We ran PBE on La6Ni6P17 (I-43m, no. 217) and found that its enthalpy of formation is -0.95 eV per atom.

When SrCo2Ga9 (P6/mmm, no. 191) is calculated with PBE, the maximum atom-resolved spin moment is 0.000 μB.

We ran rev-vdW-DF2 on YAlN2 (R-3m) and found that its enthalpy of formation is -1.49 eV per atom.

When Si4GeSn3 (Cm) (-1% uniaxial strain along [100]) is calculated with vdW-DF-cx, the density of electronic states g(E) within roughly 0.2 eV on either side of the Fermi level is 0.031 states/eV per atom.

When Li2HfWO6 (C2, no. 5) is calculated with HSE06@PBE, the calculated bandgap energy is 5.26 eV.

We ran SevenNet-l3i5 (machine-learned potential) on Zn6GaAl3O12 (Cm) (+2% biaxial strain in the (001) plane) and found that its mean atomic volume is 11.3 Å³/atom.

We ran PBEsol on Mg2TiGeO6 (R3, no. 146) (remark: without LO-TO splitting) and found that its top zone-centre optical mode is 694 cm⁻¹.

We ran PET-OMAD-S+D3(BJ) (machine-learned potential) on Ga4TeSeS2 (P3m1, no. 156) and found that its enthalpy of formation is -0.51 eV per atom.

When CdHg3Se4 (P-43m) (-1% biaxial strain in the (001) plane) is calculated with LDA (remark: without LO-TO splitting), the top zone-centre optical mode is 190 cm⁻¹.

When Gd2O2Se (I4/mmm, no. 139) (at the lattice parameters of Gd2O2Te) is calculated with PBEsol, the net magnetic moment μ is 2.80 μB/atom.

When ordered Si0.5Sn0.5 (P6_3mc, no. 186) is calculated with HSE06@PBE, the calculated min. direct gap is 0.957 eV.

We ran PBEsol on MnAl6 (Cmcm, no. 63) and found that its density of electronic states g(E) within roughly 0.4 eV on either side of the Fermi level is 0.332 states/eV per atom.

We ran rev-vdW-DF2 on ScBN2 (P3m1) and found that its mean atomic volume is 9.3 Å³/atom.

We ran PET-OMat-S+D3(BJ) (machine-learned potential) on GaAl4PAs4 (R3m) (+1% biaxial strain in the (0001) plane) and found that its E_strain is 2.245 meV atom⁻¹ and its average in-plane normal stress (+ tensile, − compressive) is 1.596 GPa.

When ordered MnSb0.5As0.5 (P-6m2, no. 187) is calculated with r2SCAN, the net magnetic moment μ is 1.74 μB/atom.

We ran r2SCAN on ZrCoH3 (Cmcm, no. 63) (moments aligned ferromagnetically) and found that its net magnetic moment μ is 0.28 μB/atom.

We ran PBEsol on Ru3O (P-31c, no. 163) (at the lattice parameters of Mo3O) and found that its average nearest-neighbor distance ⟨dNN⟩ is 2.223 angstrom and its mean bond length between the Ru site and its 2 nearest neighbours is 2.253 angstrom.

When Ba2SrTi3O9 (Amm2, no. 38) ((001) in-plane biaxial strain of +1.6%, no out-of-plane cell relaxation) is calculated with PBEsol, the reciprocal of the direction-averaged inverse hole effective mass is 1.236 m₀, the E_strain is 6.918 meV atom⁻¹ and the average in-plane normal stress (+ tensile, − compressive) is 5.753 GPa.

When MoSeTe (Imm2, no. 44) (Imm2 ordering, 65% unlike pairs) is calculated with rev-vdW-DF2, the reciprocal of the direction-averaged inverse hole effective mass is 1.424 m₀ and the energy per atom referenced to the C2/m atomic arrangement is -1.165 meV atom⁻¹.

We ran PBEsol on IrAl3 (R-3m, no. 166) (remark: doubtful) and found that its ⟨vF⟩ is 6.338 10⁵ m/s.

When B2 NiAl (under an applied pressure of 8 GPa) is calculated with rSCAN, the density of electronic states g(E) within roughly 0.2 eV on either side of the Fermi level is 0.380 states/eV per atom and the ⟨vF⟩ is 7.822 10⁵ m/s.

We ran MACE-MPA-0 (machine-learned potential) on NaAgTa2O6 (R3) (remark: without LO-TO splitting) and found that its top zone-centre optical mode is 909 cm⁻¹.

When ZrMo2O8 (P-3m1, no. 164) (+1.5% (0001) biaxial strain) is calculated with vdW-DF-cx, the calculated bandgap energy is 3.12 eV.

When cubic CaTiO3 (Pm-3m) is calculated with HSE06, the calculated bandgap energy is 3.34 eV. Measurements on CaTiO3 (perovskite) find a band gap of 3.5 eV (approximate value).